DFT results

orthorhombic iron gallium nitride Fe2Ga3N5 (Imm2, No. 44) by hybrid DFT (HSE06) => computed band gap 2.42 eV
Si3B3O9N (R32) by DFT (r2SCAN) => density 1.38 g/cm³, cohesive energy 6.55 eV/atom
hexagonal yttrium bismuth telluride Y2BiTe (P63/mmc, No. 194) by r2SCAN+rVV10 => net magnetic moment 0.00 μB/atom
tetragonal indium aluminum antimonide InAl2Sb3 (P-4m2, No. 115) by r2SCAN+rVV10 => density 4.78 g/cm³, energy above competing phases 9 meV/atom, cohesive energy 3.30 eV/atom
Mg3WO5 (P-1), no spin by r2SCAN+U => computed band gap 1.07 eV
orthorhombic scandium tantalum boride Sc5Ta2B13 (Cmcm, No. 63) by DFT (r2SCAN) => bulk modulus 224 GPa
(013)-oriented orthorhombic rhenium hydride Re3H surface (Immm, No. 71) by r2SCAN+rVV10 => surface energy 1.75 J/m2
antiperovskite Mn3HgN, j: 1.2, double counting: fixed, bands: r2scan, kelvin: 600 by r2SCAN+DMFT at 600 K with J = 1.2 eV and a fixed double counting, paramagnetic, with an assumed rate for phonons => paramagnet's resistivity at 600 K by DMFT 217 μΩ cm, paramagnet's Seebeck coefficient at 600 K by DMFT 2 μV/K
CsAlSi16 (Fd-3m), (211) surface by DFT (r2SCAN) => surface energy 1.13 J/m2
KBaTiNbO6 (R3m) by DFT (r2SCAN) => static dielectric constant 42.1
orthorhombic ordered Mg0.5Cd2.5As2 (Ibca, No. 73) by r2SCAN+rVV10 => density 5.86 g/cm³, energy above competing phases 2 meV/atom, cohesive energy 2.33 eV/atom
hexagonal scandium selenide ScSe (P63/mmc, No. 194) by DFT (PBEsol) => shear modulus 54 GPa, Young's modulus 134 GPa
monoclinic titanium niobium sulfide TiNbS4 (P2/m, No. 10) by r2SCAN+rVV10 => spin polarisation of the current, negative for the minority spin 0.00 %, root-mean-square Fermi velocity 4.74 10⁵ m/s, lowest plasma frequency of any direction 1.27 eV, resistivity times mean free path 20.5 10⁻¹⁶ Ω m², resistivity times mean free path, along the best axis 12.9 10⁻¹⁶ Ω m², resistivity times mean free path, along the worst axis 138.2 10⁻¹⁶ Ω m²
orthorhombic manganese palladium oxide MnPdO4 (Fdd2, No. 43), gap: HSE06, wavelength: 193, thickness: 500 by an independent-particle absorption spectrum (r2SCAN+U, shifted to HSE06's gap) => computed height of the onset of absorption above the band gap 0.32 eV, refractive index at 193 nm 1.86, birefringence at 193 nm 0.036
tetragonal FePd2 intermetallic (I4/mmm, No. 139) by DFT (r2SCAN) => net magnetic moment 1.30 μB/atom
orthorhombic ordered MgTe0.5S0.5 (Pna21, No. 33) by hybrid DFT (HSE06) => computed least direct gap 3.68 eV, computed band gap with spin-orbit coupling 3.49 eV